First-principles data

According to PBEsol on HSE06 geometries, a vacancy–Si defect pair (V_In–Si_Ga) in indium gallium zinc oxide (InGaZnO₄) (No. 10) (Ga and Zn ordered in rows, charge -1, spin 1/2, on the In site with 6 O at a mean 2.19 Å, about C1 symmetry, nucleus: In with 6 O at 2.09 to 2.26 Å, 2.24 Å from the atom with the most spin) (remark: the isotropic part lacks core polarization) has an A_iso(¹¹⁵In) of -83.5 MHz and a ¹¹⁵In dipolar hyperfine coupling T (A∥ = A_iso + 2T) of -1.85 MHz.